First-principles data

Q: What does r2SCAN+rVV10 give for the (0001) facet of InNbS2 (space group P-6m2)?
A: The work function Φ is 3.67 eV.

Q: What does r2SCAN+rVV10 give for the (112) facet of La4BiTe7 (space group P-4m2)?
A: The work function Φ is 4.05 eV.